Calculated properties

Crystal & Space group & System & Method & Remark & Result \\
\hline
amorphous Ga2O3 & - & O atom (bonded to 3 Ga; 3.20 Å from the defect) at an O vacancy holding two H (charge +2; as one H on metal and a hydroxyl; the missing O was bonded to 3 Ga; nearest metals Ga at 1.8 Å, Ga at 1.9 Å, Ga at 2.3 Å, Ga at 3.0 Å and Ga at 3.7 Å) & HSE06 on r²SCAN geometries & such values missed their lab check; a learned potential made the glass & ¹⁷O quadrupole coupling C_Q (eQV_zz/h) 4.99 MHz \\
polar o-ZrO2 with 12.5% of the cations replaced by Y and 3.12% of the O sites left vacant as compensation & - & clamped to the polar phase's (001) plane at 0% biaxial strain, in its own lowest orientation, one quasi-random Zr28Y4O62 cell & r²SCAN+rVV10 & not checked against measurements; a more distorted form of the stress-free polar phase is lower & total energy relative to the ferroelectric orthorhombic (Pca2_1) film 0.0 meV per formula unit \\
amorphous Al2O3 capped with amorphous HfO2 & - & O atom (bonded to 3 Al at 1.84 to 1.92 Å and 1 Hf at 2.53 Å; 1.3 Å into the amorphous Al2O3 from the interface) in a stack & r²SCAN ΔSCF on HSE06 geometries & atoms' shifts narrowly missed their lab check; one small model of the interface & O 1s core-level shift with respect to the mean binding energy in the a-Al2O3 interior 0.02 eV \\
amorphous Ga-Zn-O with Ga:Zn = 1:1 & - & O atom (bonded to 2 Ga and 1 Zn; 3.14 Å from the defect) at an O vacancy (charge 0; the missing O was bonded to 2 Ga and 1 Zn; nearest metals Ga at 1.4 Å, Zn at 1.9 Å, Ga at 2.0 Å, Ga at 3.3 Å and Ga at 3.4 Å) & LAK on r²SCAN geometries & such values missed their lab check; a learned potential made the glass & ¹⁷O quadrupole coupling C_Q (eQV_zz/h) 4.60 MHz \\
Rh & Fm-3m & kink in the step along [011] on the (100) surface, unreconstructed, from the vicinal (11 -2 1) surface with kinks 8.0 Å apart and terraces 9.8 Å wide, for the Rh atom with 11 neighbours within 3.20 Å & PBEsol & - & outward relaxation perpendicular to the vicinal surface relative to the bulk-terminated position 0.02 Å; mean signed deviation of bond lengths from their bulk values -0.7 %; centroid of the occupied d-projected DOS with respect to EF -3.00 eV \\
α-cristobalite SiO2(101) with 4.9 single silanols per nm² & - & reaction O-H* + Ni(EtCp)2 → O-Ni(EtCp)* + EtCpH (first ligand exchange), 1.63 nm² cell & r²SCAN+rVV10 & this method missed its lab check on barriers; a higher saddle may lie on the way & Ea from the adsorbed state 0.89 eV; transition-state energy relative to the separated reactants 0.05 eV; reverse barrier from the adsorbed products 0.50 eV; ΔE‡_overall, largest rise from any state to a subsequent one, desorption step included 1.17 eV \\
Cl loss from SiHCl3* to give SiHCl2* and Cl* on the Si-terminated (10-12) facet of NbSi2 already carrying 16.9 Nb adatoms per nm² & - & 1.53 nm² cell & harmonic transition-state theory on r²SCAN+rVV10//rev-vdW-DF2 & the same calculation in rev-vdW-DF2 missed its lab check on clean surfaces' barriers; the surface itself rearranges; the layer rearranges into a lower form than its reference; an adsorbed state may be short-lived; it may split as it lands; counts from the reactant's rearranged layer; the layer is metastable; the path may rise further; only an estimate, as no saddle converged; may be too fast, as any rise to the separated fragments isn't counted; a reactant or product has no intact minimum & log10 of the forward rate constant in s⁻¹ at 200 °C 9.5; log10 of the forward rate constant in s⁻¹ at 300 °C 10.0; log10 of the forward rate constant in s⁻¹ at 400 °C 10.3 \\
Sn on Ga's site with added F near the interface of amorphous SiO2 on amorphous InGaZnO4 (model 2) & - & 3.9 Å into the amorphous InGaZnO4 from interface 1 & HSE06 & one site in one model; its depth differs with its charge; not checked against measurements & Eb (positive if bound) vs. interstitial F 7.0 Å into amorphous InGaZnO4, EF at the valence band maximum of amorphous InGaZnO4 -0.12 eV \\
polar orthorhombic (Pca21) Hf0.5Zr0.5O2 with Sr on 3.12% of the cation sites and compensating vacancies on 1.56% of the O sites & - & (001) film at -3% biaxial strain, one quasi-random Zr16Hf15SrO63 cell, lowest unconstrained path found for polarization reversal in 32 formula units & r²SCAN+rVV10 & not checked against measurements; the path passes a structure below both polar states & ferroelectric switching energy barrier 25.1 meV per formula unit \\
atomic P on the N-terminated ε-TaN(10-11) surface & - & 1.2 P atoms/nm², most stable site & RPBE on rescaled rev-vdW-DF2 geometries & the same calculation in rev-vdW-DF2 missed its lab check on pure metals & adsorption energy for PH3(g) + * → P* + 3/2 H2(g) (negative if exothermic) -1.66 eV \\
wet-etch cleavage of the Si–P bond of Si(OH)3–PH2 (Si:P cluster model) by HF2⁻(aq) & - & 3 further explicit waters, etchant at 1 mol/L, an alternative to the lowest path found, associative path & PBE0-D3(BJ)/SMD//B3LYP-D4 & this method missed its lab check & activation free energy at 25 °C (largest rise from the reactants or any earlier minimum) 52.6 kJ mol⁻¹ \\
fragmentation of adsorbed Ni(PF3)2 into Ni(PF3) and PF3 adspecies on Al-terminated Ni2Al3(10-11) & - & - & harmonic transition-state theory on rev-vdW-DF2 & this method missed its lab check on barriers & log10 of the forward rate constant in s⁻¹ at 200 °C 1.4; log10 of the forward rate constant in s⁻¹ at 300 °C 3.4; log10 of the forward rate constant in s⁻¹ at 400 °C 4.8 \\
(CH3)3CNH2 adsorbed on Ir(111) precovered with 1.9 hfac per nm² & - & 1.61 nm² cell, hfac: hexafluoroacetylacetonate & optB88-vdW//rev-vdW-DF2 & the same calculation in rev-vdW-DF2 missed its lab check on clean surfaces; the clean surface's cell may differ in width & E_ads − E_ads(clean surface), positive if weaker -0.48 eV \\
BeO & P6_3mc, no. 186 & wurtzite structure, in shear on (0001) along [2-1-10], other stresses relaxed & HSE06 on r²SCAN geometries & on a coarse k-mesh that may miss the band edges & band gap at the r2SCAN maximum stress 8.25 eV \\
tetragonal PbTiO3 & - & substitutional bismuth on the titanium site & HSE06 & this method missed its lab check & most positive thermodynamically stable charge state 1 e; lowest thermodynamically stable charge state -1 e \\
a-In–Ga–Zn–O with cation ratio In:Ga:Zn = 5:1:6 & - & O atom (bonded to 1 In and 3 Zn; 3.49 Å from the defect) (the higher in coupling of 2 such) at an O vacancy with one H 3.7 Å away (charge -1; as H on metal; the missing O was bonded to 2 In and 2 Zn; the metals nearest to the vacant site are Zn at 1.8 Å, In at 2.0 Å, Zn at 2.3 Å, In at 2.7 Å and In at 3.4 Å) & HSE06 on r²SCAN geometries & such values missed their lab check; a learned potential made the glass; it may ionize in a larger cell; metals trap two of the electrons, and in HSE06 such forms are almost never as stable as charge +1 & ¹⁷O quadrupole coupling C_Q (eQV_zz/h) 3.18 MHz \\
amorphous In-Ga-Zn oxide (In:Ga:Zn = 3:1:1) & - & O atom (bonded to 3 In and 1 Zn at 2.03 to 2.30 Å), defect-free, quenched sample 7 & r2SCAN & such values missed their lab check; a learned potential made the glass & ¹⁷O quadrupole coupling C_Q (eQV_zz/h) 3.45 MHz; EFG asymmetry parameter η 0.48 \\
Si2N2O & Cmc21 & Co on Si's site, charge +1, spin 3, about C1 symmetry, nucleus: O with 1 Si at 1.63 Å and 1 Co at 1.74 Å, 1.74 Å from the atom with the most spin & HSE06 & - & smallest-magnitude principal value of the ¹⁷O hyperfine tensor -9.53 MHz; intermediate-magnitude principal value of the ¹⁷O hyperfine tensor -14.3 MHz; largest-magnitude principal value of the ¹⁷O hyperfine tensor -23.5 MHz; core correction A1c to the ¹⁷O Fermi-contact hyperfine coupling 8.85 MHz \\
amorphous GeSe & - & reaction Ge-Se + HCl → Ge-Cl + H-Se of one molecule with one Ge-Se bond, at one 2.4 Å bond picked as typical, with the attacked Ge bonded to 2 Se and 2 Ge, and the leaving Se to 2 Ge at an angle of 96° to the bond & r²SCAN on r²SCAN+rVV10 geometries & the same calculation in r2SCAN+rVV10 missed its lab check on reaction energies; a learned potential made the glass; the attacked bond doesn't fully break & reaction energy relative to the gas-phase molecule and the pristine glass (negative = exothermic) 1.37 eV \\
aqueous cleavage of the Si-P bond of SiH2(OH)-PH2 (a cluster model of phosphorus-doped silicon) by OH⁻ with N(CH3)4⁺ & - & 3 further explicit waters, etchant at 1 mol/L, its parts already together, associative path & ωB97M-V/SMD//B3LYP-D4 & this method missed its lab check & contribution of the gas-phase electronic energy to Δ‡G at T = 25 °C 36.1 kJ mol⁻¹; continuum solvation term of the activation Gibbs energy ΔG‡ at 25 °C 9.7 kJ mol⁻¹; zero-point component ΔE_ZPE of the Gibbs activation energy at 25 °C 0.4 kJ mol⁻¹; thermal contribution to the activation enthalpy (excluding zero-point energy) at 25 °C -4.8 kJ mol⁻¹; entropy term (-TΔS) of the free energy barrier at 25 °C 11.9 kJ mol⁻¹ \\
bare tetragonal SrTiO3(001), TiO2-ended & - & ordered monolayer of the sulfonic acid C8H18O3S (R-SO3H → RSO3* + H*, R = octyl, H* on a surface anion), 4.95 molecules per nm², 3 per cell & BEEF-vdW on rev-vdW-DF2 geometries & not checked against measurements & ΔE_rxn per molecule (vs uncoated surface + gas, negative if favourable) -2.06 eV \\
Ga at the coincidence interface of Cu(111) with N-terminated TiN(111) & - & one solute atom per 0.66 nm², matched at 4:3 surface cells, rotated by 30°, TiN strained by -2.4% and -2.4% & r2SCAN & this method missed its lab check; an idealized interface, with no sites tried inside the TiN & Rice-Wang change in cleavage work per impurity atom (negative when embrittling), impurity left on the TiN side of the cleaved interface -0.80 eV; ΔW_sep/A, solute on the TiN fracture surface -0.19 J m-2 \\
shorted capacitor of polar (Pca21) Hf0.5Zr0.5O2 (001) on Ti-ended TiN(111) and under Nb-ended NbN(111) & - & 8 cation planes thick, ordered alloy, rock-salt TiN and rock-salt NbN strained to fit the film, abrupt single-domain model, polarization counted from cubic fluorite, at the bottom electrode & PBEsol with a finer k-mesh on r²SCAN+rVV10 geometries & the same calculation in r2SCAN+rVV10 missed its lab check; an electrode reconstructed; a band edge may be pinned at the Fermi level; electrons in the film probably pin an interface's barrier; includes any change in the interface's bonding & electron barrier change ΔΦn upon polarization switching (away from the electrode minus toward it) 0.38 eV \\
fluorinated wurtzite ZnO(10-10) with 11.9 F per nm² & - & C atom (bonded to H and 2 C; one of 3 alike) of intact adsorbed pyridine, coverage 0.75 per nm² & HSE06 ΔSCF on r²SCAN+rVV10 geometries & its lab check passed, but had no case like this; the surface is metastable, as it has a lower form; a bond of the surface opens & C 1s core-level binding energy (CLBE, from the surface's pre-adsorption vacuum level, aligned to one measured peak) 291.90 eV \\
4H-SiC & - & substitutional vanadium on the silicon site neighboring the silicon vacancy, 4H polytype, charge -2, spin 1/2, on the hexagonal site of Si and the quasi-cubic site of Si, about C1 symmetry, nucleus: C with 3 Si at 1.79 to 1.81 Å, 3.31 Å from the atom with the most spin & r²SCAN on HSE06 geometries & the ground state is unsure & Voronoi spin population of the atom 0.198 electrons \\
Mo & Im-3m & ordered alloy with Cr on 1 of 16 Mo sites, neutral Mo15Cr cell of symmetry Pm-3m & RPBE & - & lattice constant a_avg expressed for the parent unit cell 3.160 Å \\
dimerized Ge(100) (2×1) fully covered by OH/H pairs, one per dimer, with the OH groups in line along one side of the row & - & surface O atom (bonded to Ge, and to Si of the adsorbate; level with the adsorbate-free surface's top heavy atom) beside the adsorbed product of the step O-H* + SiH2(NEt2)2 → O-SiH2(NEt2)* + HNEt2, coverage 0.78 per nm² & HSE06 ΔSCF on r²SCAN+rVV10 geometries & its lab check passed, but had no case like this; the product may have lower forms & O 1s core-level binding energy (CLBE, from the surface's pre-adsorption vacuum level, aligned to one measured peak) 535.63 eV \\
•N≡Ga3 dangling bond with an added F, near the interface of Al2O3 on Al0.25Ga0.75N(0001) & - & 1.2 Å into the Al0.25Ga0.75N from interface 2, the N face, (000-1), of Al0.25Ga0.75N against Al2O3 & HSE06 & one site in one model; the passivant doesn't stay bonded at the defect; the defect moves or rebonds away from this site; its depth differs with its charge; this method missed its lab check & isotropic N-14 hyperfine coupling constant of the atom with the largest spin density, charge state -1 34.7 MHz \\
Cl diffusion along the coincidence interface of Cu(111) with O-terminated α-quartz SiO2(0001) & - & matched at 4:1 surface cells, rotated by 0°, SiO2 strained by 2.8% and 2.8% & PBEsol & the same calculation in r2SCAN missed its lab check; an idealized interface & [-101] diffusion activation energy, migration plus any defect formation 1.67 eV; [1-21] diffusion activation energy, migration plus any defect formation 1.67 eV \\
α-phase Al2O3(0001) surface after hydroxylation, with an areal density of bridging OH of 15.3 nm⁻² & - & reaction O-H* + SbCl3 → O-SbCl2* + HCl (first ligand exchange), 1.37 nm² cell & RPBE//r²SCAN+rVV10 & not checked against measurements & E_ads before reaction (negative = bound) -0.06 eV; energy of reaction between isolated reactants and isolated products 0.61 eV; energy change from the separated reactants to the separated products, at the energetically preferred site found 0.43 eV; reaction energy excluding product desorption (separated reactants to adsorbed products) 0.52 eV; desorption energy of the volatile product 0.09 eV \\
IrSi & Pnma, no. 62 & vacancy-mediated migration of tantalum, on Ir's site, paired with a vacancy of Ir, axes b < a < c & RPBE on r²SCAN geometries & not checked against measurements & solute–vacancy binding energy (positive = attractive) 0.15 eV \\
Co diffusion along the [1-100] symmetric tilt boundary with a (11-21) boundary plane in hcp Ru & - & - & r2SCAN & this method missed its lab check & relative stability of substitutional Co (energy above the lowest-energy Co state there) 0.00 eV; ΔE(Co_Ru–V_Ru) vs. the lowest-energy Co configuration there 1.81 eV \\